formula  symmetry  theory  result
monoclinic NaFeZr2F11  C2/m, #12  r2SCAN+U  mean Bader charge (Na) 0.92 e; mean Bader charge (Fe) 1.65 e; mean Bader charge (Zr) 2.90 e; mean Bader charge (F) -0.76 e
cubic Cu2CoGa  F-43m, #216  r2SCAN  mean Bader charge (Cu) -0.10 e; mean Bader charge (Co) -0.01 e; mean Bader charge (Ga) 0.21 e
orthorhombic BaErCuSe3  Cmcm, #63  r2SCAN+rVV10  mean Bader charge (Ba) 1.45 e; mean Bader charge (Er) 1.88 e; mean Bader charge (Cu) 0.30 e; mean Bader charge (Se) -1.21 e
orthorhombic Zn6InGa6  Immm, #71  r2SCAN  mean Bader charge (Zn) 0.02 e; mean Bader charge (In) 0.34 e; mean Bader charge (Ga) -0.08 e
orthorhombic CaIr2B2  Fddd, #70  r2SCAN  mean Bader charge (Ca) 1.47 e; mean Bader charge (Ir) -0.86 e; mean Bader charge (B) 0.12 e
monoclinic Rb3Pr2HoTe6  C2/m, #12  r2SCAN+rVV10  mean Bader charge (Rb) 0.78 e; mean Bader charge (Pr) 1.79 e; mean Bader charge (Ho) 1.81 e; mean Bader charge (Te) -1.29 e
hexagonal Pt2TaGa  P63/mmc, #194  r2SCAN  mean Bader charge (Pt) -1.20 e; mean Bader charge (Ta) 1.71 e; mean Bader charge (Ga) 0.69 e
triclinic Au9InBi2  P-1, #2  r2SCAN  mean Bader charge (Au) -0.24 e; mean Bader charge (In) 0.86 e; mean Bader charge (Bi) 0.66 e
triclinic Na4NpO4(OH)3·2H2O  P-1, #2  r2SCAN  mean Bader charge (Na) 0.89 e; mean Bader charge (Np) 2.91 e; mean Bader charge (O) -1.19 e; mean Bader charge (H) 0.60 e
orthorhombic Rb3AlSb2  Ibam, #72  r2SCAN+rVV10  mean Bader charge (Rb) 0.72 e; mean Bader charge (Al) 1.55 e; mean Bader charge (Sb) -1.86 e
orthorhombic Pd6PtAu5  Immm, #71  r2SCAN  mean Bader charge (Pd) 0.09 e; mean Bader charge (Pt) -0.14 e; mean Bader charge (Au) -0.08 e
orthorhombic Sr7Ag2Au2  Imm2, #44  r2SCAN  mean Bader charge (Sr) 1.17 e; mean Bader charge (Ag) -1.85 e; mean Bader charge (Au) -2.24 e
trigonal SbSeF  P3m1, #156  r2SCAN+rVV10  mean Bader charge (Sb) 1.45 e; mean Bader charge (Se) -0.64 e; mean Bader charge (F) -0.81 e
tetragonal Rb2Mg5Pb3  I4/mmm, #139  r2SCAN  mean Bader charge (Rb) 0.70 e; mean Bader charge (Mg) 1.35 e; mean Bader charge (Pb) -2.71 e
monoclinic KAs2F7  P21/c, #14  r2SCAN+rVV10  mean Bader charge (K) 0.91 e; mean Bader charge (As) 2.08 e; mean Bader charge (F) -0.72 e
Nb5Fe6Al  Immm  r2SCAN  mean Bader charge (Nb) 0.78 e; mean Bader charge (Fe) -0.84 e; mean Bader charge (Al) 1.14 e